## MgZr2S4 (Cmmm), (201) surface
the study of adsorption in HSE06 (starting from r2SCAN's structures) results
hydrogen adsorption energy calculated with the HSE06 hybrid functional: 0.07 eV

## TaIr₃Al₂ (P4/mmm), (103) surface
the study of adsorption in HSE06 (starting from r2SCAN's structures) results
hydrogen adsorption energy calculated with the HSE06 hybrid functional: -0.95 eV
sulfur adsorption energy calculated with the HSE06 hybrid functional: -3.006 eV
difference in adsorption energies (H minus S) at the HSE06 level: 2.05 eV

## Sc2HfN3 (P-3m1), (10-12) surface
the study of adsorption in HSE06 (starting from r2SCAN's structures) results
hydrogen adsorption energy calculated with the HSE06 hybrid functional: -0.33 eV
nitrogen adsorption energy calculated with the HSE06 hybrid functional: 0.62 eV
difference in adsorption energies (H minus N) at the HSE06 level: -0.95 eV

## Cs₂ZnSe₂ (Ibam), (010) surface
the study of adsorption in HSE06 (starting from r2SCAN+rVV10's structures) results
hydrogen adsorption energy calculated with the HSE06 hybrid functional: 1.83 eV